{"formula": "CuAu₂AsO₄", "sg": "P1, triclinic", "xc": "HSE06 hybrid DFT", "E_form [eV/atom]": -0.5}
{"formula": "cadmium zinc oxide CdZn₄O₅", "sg": "I-4m2, tetragonal", "xc": "r2SCAN meta-GGA", "E_form [eV/atom]": -1.5}
{"formula": "TaMn₃Pd₁₂ intermetallic", "sg": "P4/mmm, tetragonal", "xc": "r2SCAN meta-GGA", "E_form [eV/atom]": -0.4}
{"formula": "thallium actinium oxide TlAc₃O₆", "sg": "Cmc2₁, orthorhombic", "xc": "r2SCAN+rVV10", "E_form [eV/atom]": -3.0}
{"formula": "CuIn₃Sb₂Te₂", "sg": "P-4m2, tetragonal", "xc": "r2SCAN+rVV10", "E_form [eV/atom]": -0.3}
{"formula": "titanium chromium boride Ti₂CrB₂", "sg": "P4/mbm, tetragonal", "xc": "DFT (PBEsol)", "E_form [eV/atom]": -0.7}
{"formula": "MgMnF5", "sg": "P-1", "xc": "r2SCAN+U", "E_form [eV/atom]": -3.2}
{"formula": "V₄Ru₅Zn intermetallic", "sg": "P4/mmm, tetragonal", "xc": "r2SCAN meta-GGA", "E_form [eV/atom]": -0.3}